DFT results

crystal	symmetry	functional	Co quadrupolar coupling magnitude [MHz]	highest-frequency Co NQR line [MHz]
Ra2GdCu2CoO7	Pmmm	r²SCAN+U	123	25.7